Calculated properties

triclinic YZr5O12 in P1
functional: hybrid DFT (HSE06)
sizes of the largest moments within atomic spheres (O): 0.48 μB

cubic Ra2LuIrO6 in Fm-3m
functional: hybrid DFT (HSE06)
sizes of the largest moments within atomic spheres (Ir): 0.92 μB
sizes of the largest moments within atomic spheres (O): 0.11 μB

Ce4ON3 in Cmmm
functional: hybrid DFT (HSE06)
sizes of the largest moments within atomic spheres (Ce): 0.91 μB

orthorhombic Ba2ScAs2 in Ibam
functional: hybrid DFT (HSE06)
sizes of the largest moments within atomic spheres (Sc): 0.31 μB

Rb2MnI5 in I4mm
functional: hybrid DFT (HSE06)
sizes of the largest moments within atomic spheres (Mn): 4.27 μB

triclinic In2USnBr8 in P-1
functional: hybrid DFT (HSE06)
sizes of the largest moments within atomic spheres (U): 1.94 μB

triclinic C4H6Cl2N2OV in P-1
functional: hybrid DFT (HSE06)
sizes of the largest moments within atomic spheres (V): 0.68 μB
sizes of the largest moments within atomic spheres (O): 0.12 μB

trigonal CsPbCrCl6 in P312
functional: hybrid DFT (HSE06)
sizes of the largest moments within atomic spheres (Cr): 2.77 μB

tetragonal RbLa9Ir4O24 in I4/m
functional: hybrid DFT (HSE06)
sizes of the largest moments within atomic spheres (Ir): 0.87 μB
sizes of the largest moments within atomic spheres (O): 0.22 μB

cubic LaCrF6 in Fm-3m
functional: hybrid DFT (HSE06)
sizes of the largest moments within atomic spheres (Cr): 2.43 μB

Bi2FeSnO6 in P21/c
functional: hybrid DFT (HSE06)
sizes of the largest moments within atomic spheres (Fe): 3.46 μB

tetragonal CaPbCu2F8 in I-4
functional: hybrid DFT (HSE06)
sizes of the largest moments within atomic spheres (Cu): 0.82 μB